Calculated properties

With r2SCAN+rVV10, we obtain for the reaction LaI3* → La vacancy + LaI3(g) at a top La atom (originally bonded to 9 F) on LaF3(0001) (1.33 nm² cell) (remark: not checked against measurements) an etch product desorption energy of 6.88 eV.
Calculations on the reaction AlH3* → Al vacancy + AlH3(g) at a top Al atom (originally bonded to 3 O and 3 F) on fluorinated α-Al2O3(0001) with 15.3×10¹⁴ F/cm² (1.37 nm² surface cell) with rev-vdW-DF2//r2SCAN+rVV10 (remark: not checked against measurements) yield an etch product desorption energy of 3.11 eV.
With ωB97M-V//r2SCAN+rVV10, we obtain for the reaction Co(TMEDA)* + 2 Cl* → Co vacancy + CoCl2(TMEDA)(g) (TMEDA = tetramethylethylenediamine) at a top Co atom (originally bonded to 5 Cl) on CoCl2 (10-14) surface (1.49 nm² surface cell) (remark: not checked against measurements) an etch product desorption energy of 2.60 eV.
With RPBE//r2SCAN+rVV10, we obtain for the reaction MgI* + Cl* → Mg vacancy + MgClI(g) at a top Mg atom (originally bonded to 5 Cl) on MgCl2 (10-14) surface (1.56 nm² surface cell) (remark: not checked against measurements) an etch product desorption energy of 1.67 eV.
With rev-vdW-DF2//r2SCAN+rVV10, we obtain for the reaction GaCl* + 2 F* → Ga vacancy + GaF2Cl(g) at a top Ga atom (originally bonded to 5 F) on 5-coordinated surface site of GaF3 (01-12) (2.01 nm² surface cell) (remark: not checked against measurements; a state may be metastable) an etch product desorption energy of 3.40 eV.
Calculations on the reaction HfCl* + 3 F* → Hf vacancy + HfF3Cl(g) at a top Hf atom (originally bonded to 6 F) on HfF4 (100) surface (1.52 nm² surface cell) with rev-vdW-DF2//r2SCAN+rVV10 (remark: not checked against measurements) yield an etch product desorption energy of 2.65 eV.
With ωB97M-V//r2SCAN+rVV10, we obtain for the reaction Zn(NMe3)* + 2 F* → Zn vacancy + ZnF2(NMe3)(g) at a top Zn atom (originally bonded to 4 F and 1 O) on F-terminated wurtzite ZnO(10-10) with 11.9 F/nm² (1.34 nm² surface cell) (remark: not checked against measurements; a state may be metastable; the surface is metastable, as it has a lower form) an etch product desorption energy of 2.83 eV.
Calculations on the reaction IrCl2(PMe3)* → IrCl2(PMe3)(g) at the added Ir atom (originally bonded to 3 Ir) on Ir(111) with an adatom (1.59 nm² cell) with RPBE//r2SCAN+rVV10 (remark: not checked against measurements; a state may be metastable) yield an etch product desorption energy of 1.91 eV.
With HSE06-D3(BJ)//r2SCAN+rVV10, we obtain for the reaction Al(Me2amd)3* → Al vacancy + Al(Me2amd)3(g) (Me2amd = N,N'-dimethylacetamidinate) at a top Al atom (originally bonded to 5 F) on α-AlF3(01-12) at its fivefold site (1.92 nm² cell) (remark: not checked against measurements; a state may be metastable) an etch product desorption energy of 4.09 eV.
With RPBE//r2SCAN+rVV10, we obtain for the reaction Y(hfac)* + 2 F* → Y vacancy + YF2(hfac)(g) at a top Y atom (originally bonded to 3 O and 3 F) on fluorinated bixbyite Y2O3(111) with 3.1 F/nm² (1.94 nm² surface cell) (remark: not checked against measurements; a state may be metastable) an etch product desorption energy of 4.16 eV.
Calculations on the reaction GaCl3(py)* + 3 H* (on O) → Ga vacancy holding 3 H + GaCl3(py)(g) (py = pyridine) at a top Ga atom (originally bonded to 3 O) on clean β-Ga2O3(010) (1.37 nm² surface cell) with rev-vdW-DF2//r2SCAN+rVV10 (remark: not checked against measurements; a state may be metastable; the surface is metastable, as it has a lower form) yield an etch product desorption energy of 2.55 eV.
With ωB97M-V//r2SCAN+rVV10, we obtain for the reaction NiBr2* → Ni vacancy + NiBr2(g) at a top Ni atom (originally bonded to 5 Cl) on NiCl2 (10-14) surface (1.44 nm² surface cell) (remark: not checked against measurements) an etch product desorption energy of 3.44 eV.
Calculations on the reaction Hf(CO)* + 4 Cl* → Hf vacancy + HfCl4(CO)(g) at a top Hf atom (originally bonded to 4 O and 3 Cl) on chlorinated m-HfO2(-111) with 9.2 Cl/nm² (1.31 nm² surface cell) with RPBE//r2SCAN+rVV10 (remark: not checked against measurements; includes the strain of a crowded layer; may include a rearrangement of the surface) yield an etch product desorption energy of -0.09 eV.
With r2SCAN+rVV10, we obtain for the reaction Co(PF3)3* → Co(PF3)3(g) at the added Co atom (originally bonded to 3 Co) on Co(0001) with an adatom (1.31 nm² cell) (remark: not checked against measurements; a state may be metastable) an etch product desorption energy of 4.18 eV.
Calculations on the reaction Sn(HCOO)* + 3 F* → Sn vacancy + SnF3(HCOO)(g) at a top Sn atom (originally bonded to 5 O and 1 F) on fluorinated rutile SnO2(110), with 9.3 F per nm² (1.29 nm² cell) with rev-vdW-DF2//r2SCAN+rVV10 (remark: not checked against measurements; a state may be metastable; sensitive to the slab's thickness) yield an etch product desorption energy of 4.40 eV.
With r2SCAN+rVV10, we obtain for the reaction Zr(OCH3)3* + F* → Zr vacancy + ZrF(OCH3)3(g) at a top Zr atom (originally bonded to already come out onto the surface, 6.4 Å from its site, and has 6 F) on ZrO2(-111) (monoclinic, fluorinated surface, 18.0 F/nm²) (surface: rebuilt, cell area: 1.33 nm²) (remark: not checked against measurements; includes a rearrangement of the surface; the surface has many rebuilt forms, and lower ones may exist; the surface is metastable, as it has a lower form) an etch product desorption energy of 3.63 eV.